DFT results

According to DFT-HSE06, SrTlGaP$_2$ [#12] has a m$_e$* of 0.07 m_e.
According to DFT-HSE06, CaGeO$_3$ perovskite [#62] has a calculated direct band gap of 3.997 eV.
At the MS1 level, Cs$_2$PdH$_6$ [#225] shows a formation enthalpy of -0.31 eV per atom.
According to AM05, Ba$_2$Zn$_4$AlGaPb$_2$ [#38] (remark: doubtful: it includes the strain energy of another functional's geometry) has a formation enthalpy of -0.22 eV per atom.